## NdFeSi (space group P4/nmm)
r2SCAN meta-GGA results
mean Bader effective charge QB of Nd: 1.27 e
mean Bader effective charge QB of Fe: -0.12 e
mean Bader effective charge QB of Si: -1.15 e

## AlLi₂O₄Tl (space group I4̄2m, tetragonal)
r2SCAN meta-GGA results
mean Bader effective charge QB of Li: 0.89 e
mean Bader effective charge QB of Tl: 1.48 e
mean Bader effective charge QB of Al: 2.55 e
mean Bader effective charge QB of O: -1.45 e

## BiCuOS (space group C222₁, orthorhombic)
r2SCAN meta-GGA results
11 component of the elastic stiffness tensor in Voigt notation: 115 GPa
12 component of the elastic stiffness tensor in Voigt notation: 33.7 GPa
13 component of the elastic stiffness tensor in Voigt notation: 35.9 GPa
22 component of the elastic stiffness tensor in Voigt notation: 107 GPa
23 component of the elastic stiffness tensor in Voigt notation: 29.4 GPa
33 component of the elastic stiffness tensor in Voigt notation: 107 GPa

## Fe₂TaTi (space group P4/mmm, tetragonal)
r2SCAN meta-GGA results
electron occupation of the 3d subshell per titanium atom: 2.9
EF-referenced center of mass of the occupied Ti 3d partial DOS: -2.13 eV
electron occupation of the 5d subshell per tantalum atom: 4.1
EF-referenced center of mass of the occupied Ta 5d partial DOS: -2.83 eV
electron occupation of the 3d subshell per iron atom: 6.9
EF-referenced center of mass of the occupied Fe 3d partial DOS: -2.03 eV

## As₂La₆STe₃ (space group C2/m, monoclinic)
r²SCAN+rVV10 results
remark: metallic, and in good metals electrons carry most of the heat
Pugh's ductility index (B/G): 1.82
longitudinal sound velocity: 4.31 km/s
speed of sound (transverse waves): 2.43 km/s
mean sound velocity vm: 2.70 km/s
θ_Debye: 256 K
minimum lattice thermal conductivity: 0.52 W m⁻¹ K⁻¹

## MnCoSn (space group Pmmn)
r2SCAN meta-GGA results
distance between the nearest cobalt and tin atoms: 2.50 Å
distance between the nearest manganese and cobalt atoms: 2.58 Å

## Ba₇O₂₁Ta₄Ti₂ (space group R3̄m, rhombohedral)
r²SCAN shifted to the HSE06 gap results
long-wavelength refractive index: 2.10
optical dielectric constant: 4.42
n at 589 nm: 2.15
Δn (long-wavelength limit): 0.090
birefringence Δn at 589 nm: 0.099
Abbe no.: 30

## As₃GeZr₂ (space group P4̄m2, tetragonal)
r2SCAN meta-GGA results
450 nm reflectance: 51 %
550 nm reflectance: 49 %
633 nm reflectance: 46 %
650 nm reflectance: 47 %

## Al₂CuGd (space group Cmmm, orthorhombic)
r2SCAN meta-GGA results
mean Bader effective charge QB of Gd: 1.45 e
mean Bader effective charge QB of Cu: -2.12 e
mean Bader effective charge QB of Al: 0.33 e

## BaLa5S8 (space group I-4)
r2SCAN meta-GGA results
unscreened free-carrier plasma energy ħω_p: 1.43 eV
lowest principal unscreened plasma frequency: 1.36 eV
lowest plasmon energy: 11.18 eV
αs (opaque sample): 79 %
visible light transmittance of a 10 nm film: 84 %
hyperbolic spectral bandwidth Δ(ħω): 0.00 eV

## CrZrSe3 (space group R-3)
r2SCAN meta-GGA results
magnetization M: 0.80 μ_B/atom

## NbZnGa2 (space group I-4m2)
r2SCAN meta-GGA results
ρλ figure of merit along the worst transport axis: 16.5 ×10⁻¹⁶ Ω m²

## Be₅Co (space group F4̄3m, cubic)
r2SCAN meta-GGA results
remark: metallic, and in good metals electrons carry most of the heat
electronic contribution to the thermal conductivity at 300 K (Wiedemann–Franz law): 46 W m⁻¹ K⁻¹
Pugh's ductility index (B/G): 1.06
longitudinal sound velocity: 9.82 km/s
speed of sound (transverse waves): 6.35 km/s
mean sound velocity vm: 6.97 km/s
θ_Debye: 1038 K
minimum lattice thermal conductivity: 3.1 W m⁻¹ K⁻¹

## CeCuSn (space group P6₃/mmc, hexagonal)
r2SCAN meta-GGA results
electric field gradient (EFG) Vzz at copper nuclei: 6.13 ×10²¹ V/m²
asymmetry parameter η of the Cu EFG tensor: 0.00
unsigned quadrupole coupling constant (QCC) of Cu: 32.6 MHz
highest-frequency Cu NQR line: 16.3 MHz
electric field gradient (EFG) Vzz at tin nuclei: -2.50 ×10²¹ V/m²
asymmetry parameter η of the Sn EFG tensor: 0.00

## AgIn₂Y₂ (space group C2/m, monoclinic)
r2SCAN meta-GGA results
unscreened free-carrier plasma energy ħω_p: 2.82 eV
lowest principal unscreened plasma frequency: 2.20 eV
lowest plasmon energy: 11.95 eV
−ε1/ε2 at 633 nm: 0.21
αs (opaque sample): 46 %
visible light transmittance of a 10 nm film: 40 %

## Cu2O (space group Imma)
r2SCAN meta-GGA results
bulk modulus B: 58 GPa
observed: Cu2O (Pn-3m): bulk modulus 111.96 GPa (298 K, adiabatic)

## Ba₈IrPdPt₂ (space group Cmmm, orthorhombic)
r2SCAN meta-GGA results
bulk modulus B: 25 GPa

## GeK₂MgTe₄ (space group I4̄2m, tetragonal)
r²SCAN+rVV10 results
energy above the ground-state hull: 0.0 meV/atom
cohesive energy per atom: 3.07 eV atom⁻¹
theoretical density: 4.37 g/cc
ΔHf (incl. SOC): -0.849 eV atom⁻¹

## Ba₂F₂Sb₃Sr₄ (space group I4/mmm, tetragonal)
r²SCAN+rVV10 results
average interband dielectric loss factor ε″ over the 800–2500 nm band: 3.3

## CsRbSSiTe₂ (space group C2/m, monoclinic)
r²SCAN+rVV10 shifted to the HSE06 gap results
long-wavelength refractive index: 2.08
optical dielectric constant: 4.34
n at 589 nm: 2.20
Δn (long-wavelength limit): 0.244
birefringence Δn at 589 nm: 0.333
Abbe no.: 12

## Al₁₂Cu₇La₂ (space group P3̄, trigonal)
r2SCAN meta-GGA results
C_abs/V of a small sphere in water (400–700 nm): 12 μm²/μm³
C_abs/V of a small sphere in water (700–1350 nm): 3.6 μm²/μm³

## In₃Mg₂Pt₄ (space group Cmce, orthorhombic)
r2SCAN meta-GGA results
Fermi-level DOS projected onto Pt 5d orbitals (per eV per Pt atom): 0.22
Fermi-level DOS projected onto In 5s orbitals (per eV per In atom): 0.072
Fermi-level DOS projected onto In 5p orbitals (per eV per In atom): 0.33

## O₅Se₂Sr (space group P1̄, triclinic)
r2SCAN meta-GGA results
dE_g/dP: -14.8 meV/GPa
theoretical band-gap deformation potential dE_g/d ln V: 0.47 eV
theoretical direct-gap volume deformation potential aV: 0.16 eV
hydrostatic bulk modulus: 32.0 GPa

## Ca₅Si₂Te₂ (space group Cmce, orthorhombic)
r²SCAN+rVV10 results
electric field gradient (EFG) Vzz at silicon nuclei: 4.49 ×10²¹ V/m²
asymmetry parameter η of the Si EFG tensor: 0.03
electric field gradient (EFG) Vzz at tellurium nuclei: 5.23 ×10²¹ V/m²
asymmetry parameter η of the Te EFG tensor: 0.84

## AlCa₄Ga₃ (space group Pmm2, orthorhombic)
r2SCAN meta-GGA results
mean Bader effective charge QB of Ca: 1.33 e
mean Bader effective charge QB of Ga: -1.53 e
mean Bader effective charge QB of Al: -0.71 e

## Ni₁₅O₁₆ (space group R3̄m, rhombohedral)
HSE06 hybrid DFT results
theoretical band gap Eg: 1.67 eV

## C₁₄H₁₀Cl₄FeO₂S₇ (space group P1̄, triclinic)
r²SCAN+rVV10 results
energy above the ground-state hull: 228 meV/atom
cohesive energy per atom: 4.60 eV atom⁻¹
theoretical density: 1.97 g/cc

## Ga₂S₄Te (space group I4/m, tetragonal)
r²SCAN+rVV10 results
dE_g/dP: -8.1 meV/GPa
theoretical band-gap deformation potential dE_g/d ln V: 0.21 eV
theoretical direct-gap volume deformation potential aV: 1.31 eV
hydrostatic bulk modulus: 26.5 GPa

## As₂Hf₃ (space group Pnma, orthorhombic)
r2SCAN meta-GGA results
ρλ figure of merit along the worst transport axis: 37.9 ×10⁻¹⁶ Ω m²

## F₇O₄Y₅ (space group C2, monoclinic)
r2SCAN meta-GGA results
formation energy per atom: -4.27 eV atom⁻¹

## Zr6CrIn2 (space group P-62m)
r2SCAN meta-GGA results
Fermi-level DOS projected onto Zr 4d orbitals (per eV per Zr atom): 0.92
Fermi-level DOS projected onto Cr 3d orbitals (per eV per Cr atom): 0.31
Fermi-level DOS projected onto In 5s orbitals (per eV per In atom): 0.020
Fermi-level DOS projected onto In 5p orbitals (per eV per In atom): 0.34

## Ba2SrBiO6 (space group R-3)
r2SCAN meta-GGA results
electric field gradient (EFG) Vzz at barium nuclei: 6.63 ×10²¹ V/m²
asymmetry parameter η of the Ba EFG tensor: 0.00
unsigned quadrupole coupling constant (QCC) of Ba: 37.8 MHz
highest-frequency Ba NQR line: 18.9 MHz
electric field gradient (EFG) Vzz at strontium nuclei: 3.74 ×10²¹ V/m²
asymmetry parameter η of the Sr EFG tensor: 0.00